Simulation summary

| Formula | Space group | System | Theory | Result |
|---|---|---|---|---|
| Al₂Ga₂P₃As | Cmm2 | - | PBEsol | incompressibility 82 GPa |
| ordered SrMg₀.₂₅Zn₀.₇₅ | Pmm2 | Mg_Sr (q = 0) defect (next to 7 Zn), 32-atom cell | HSE06 | DOS within ~0.4 eV of EF 0.711 states/eV per atom |